Simulation summary

compound  case  functional  remark  initial-state O 1s core-level shift (CLS) from the mean O binding energy in the defect-free film [eV]  initial-state ΔBE(O 1s) vs. the same atom without the defect [eV]
a-InGaZnO4 at a low density of 4.75 g/cm³  O atom (bonded to 1 In and 3 Zn; 3.38 Å from the defect) at an O vacancy holding one H (charge +1; as H on metal; the missing O was bonded to 3 In; nearest metals In at 1.9 Å, In at 2.1 Å, In at 2.1 Å, Zn at 3.2 Å and Zn at 3.4 Å)  r2SCAN meta-GGA  not checked against measurements; a learned potential made the glass; without the cell's charged background, about 0.2 eV higher per unit of positive charge; with the core hole its sign may differ  0.32  0.12